Simulation summary

compound; space group; functional; calculated band gap [eV]
K₂Se₂; P6̄2m; DFT-HSE06; 1.68
Tl₄ZrS₄; P1̄; DFT-HSE06; 2.08
V₂F₇; P2₁; r2SCAN+U; 0.20
BaCa4Co2N4; P4/ncc; DFT-HSE06; 1.74
Lu2Zr2O7; C2/m; DFT-HSE06; 5.82
BaO₂; Cmce; DFT-r2SCAN; 3.15
Zr3Pd3Bi4; I-43d; DFT-r2SCAN; 0.65
Rb₂NaLaCl₆; P2₁/c; DFT-HSE06; 6.81
K₂MgCl₃F; Immm; DFT-HSE06; 6.65
SrIn₂Sn; P4/mmm; DFT-HSE06; 0.00
GeH₃SCl₃; Cm; DFT-HSE06; 2.75
AgCu₆VMo₅O₂₄; P1; DFT-HSE06; 2.42